Computed values

Pb2Ti3O8 [No. 12]
functional: LDA+U
CBM effective mass: 1.37 m_0

Mg2ZnCd2O5 [No. 44]
functional: DFT-PBEsol
CBM effective mass: 0.18 m_0

TiAs2S6 [No. 146]
functional: r2SCAN+D3(BJ)
CBM effective mass: 2.10 m_0

Al3As2Sb [Imm2]
functional: DFT-PBEsol
CBM effective mass: 0.32 m_0

CdAsP [No. 5]
functional: DFT (r2SCAN)
CBM effective mass: 0.28 m_0

SnSi2Ge3 [I-4m2]
functional: mBJ
CBM effective mass: 0.25 m_0

In4P2AsSb [No. 115]
functional: DFT (r2SCAN)
remark: doubtful: the gap is so narrow that the bands may be inverted
CBM effective mass: 0.02 m_0

Cu2CdIn2Se3S2 [Cm]
functional: DFT (r2SCAN)
remark: doubtful: the gap is so narrow that the bands may be inverted
CBM effective mass: 0.07 m_0

InAl5As3P3 [No. 156]
functional: WC
CBM effective mass: 0.33 m_0

Ca4SeTe3 [R3m]
functional: DFT (LDA)
CBM effective mass: 0.30 m_0

NaIn3P2Se2 [No. 115]
functional: OFR2
CBM effective mass: 0.12 m_0

SrSnSe2 [No. 166]
functional: BEEF-vdW
CBM effective mass: 0.23 m_0

Be3CdS2Se2 [R3m]
functional: DFT (r2SCAN)
CBM effective mass: 0.39 m_0

RbCsAg3AuSb2 [No. 8]
functional: r2SCAN+SOC
CBM effective mass: 0.33 m_0

In3Al5P6As2 [No. 160]
functional: DFT (r2SCAN)
CBM effective mass: 0.36 m_0

Zr3Sn2S5Se5 [No. 156]
functional: r2SCAN+rVV10
CBM effective mass: 0.48 m_0

Na4GaICl4 [No. 12]
functional: DFT-PBEsol
CBM effective mass: 0.69 m_0

AgRb2GaF6 [P-3m1]
functional: DFT (r2SCAN)
CBM effective mass: 0.63 m_0

Li2TeBr6 [No. 162]
functional: rVV10
CBM effective mass: 0.60 m_0

In2Si2Te3S3 [Cm]
functional: BEEF-vdW
CBM effective mass: 0.16 m_0

Hg3Cd5S8 [R3m]
functional: DFT (r2SCAN)
CBM effective mass: 0.09 m_0

SrCaCd4O6 [C2]
functional: DFT (r2SCAN)
CBM effective mass: 0.25 m_0

Ca3Al2O6 [I4/mmm]
functional: vdW-DF2
CBM effective mass: 0.52 m_0

Al3P2As [No. 119]
functional: DFT (LDA)
remark: doubtful
CBM effective mass: 0.32 m_0

Mg3NBi [Pm-3m]
functional: DFT (r2SCAN)
CBM effective mass: 0.22 m_0

OsRuFe2P8 [No. 12]
functional: mBJ
CBM effective mass: 1.20 m_0

ScIn2AlN4 [No. 82]
functional: DFT (r2SCAN)
CBM effective mass: 0.32 m_0

CaGeF6 [No. 225]
functional: DFT (r2SCAN)
CBM effective mass: 0.69 m_0

CaZn2O3 [No. 157]
functional: SOGGA
CBM effective mass: 0.23 m_0

Mo2S2SeTe [No. 8]
functional: rVV10
remark: doubtful
CBM effective mass: 0.68 m_0

Rb2TlInBr4 [No. 10]
functional: mTASK
CBM effective mass: 0.69 m_0

AlB3SbAs3 [No. 8]
functional: optB86b-vdW
CBM effective mass: 0.35 m_0